In₄Se₃ in Pnnm, gap: HSE06, wavelength: 589, thickness: 500 by r²SCAN+rVV10 => theoretical EP at the smallest direct gap 1.80 eV
BiMg₂O₂(AsO₄) in Cmcm by DFT-r2SCAN => theoretical EP at the smallest direct gap 0.17 eV
beta-TaON, gap: HSE06, wavelength: 450, thickness: 500 by r²SCAN+rVV10 => theoretical EP at the smallest direct gap 0.45 eV
K₂AgRhCl₆ in P3̄m1 by r²SCAN+rVV10 => theoretical EP at the smallest direct gap 0.00 eV